First-principles data

HSE06 run on beta-molybdenum monoboride (Cmcm), +3.6% biaxial strain parallel to (100), zero out-of-plane strain finished: lowest optical phonon at the zone centre (negative if imaginary) = 173.3 cm⁻¹
r2SCAN run on HfMgO5Si (Cc) finished: lowest optical phonon at the zone centre (negative if imaginary) = 91.79 cm⁻¹, mean electronic relative permittivity = 3.180, long-wavelength refractive index (mean over directions) = 1.783
PBEsol run on In3GaAs3Sb (Pmm2) finished: lowest optical phonon at the zone centre (negative if imaginary) = 38.01 cm⁻¹
r2SCAN run on Al3Bi4Ga2P (R3m) finished: lowest optical phonon at the zone centre (negative if imaginary) = 27.57 cm⁻¹
r2SCAN run on MgTe6Zn5 (P3m1) finished: lowest optical phonon at the zone centre (negative if imaginary) = 24.12 cm⁻¹, mean electronic relative permittivity = 7.258, long-wavelength refractive index (mean over directions) = 2.694
HSE06 run on TaTiW2 (F-43m) finished: lowest optical phonon at the zone centre (negative if imaginary) = 144.6 cm⁻¹
PBEsol run on AlCaMgZn2 (I-4m2), biaxially strained by +0.75% in the (001) plane finished: lowest optical phonon at the zone centre (negative if imaginary) = 101.5 cm⁻¹
r2SCAN run on zinc oxide (P3m1), biaxially strained by +1.2% in the (0001) plane finished: lowest optical phonon at the zone centre (negative if imaginary) = 58.28 cm⁻¹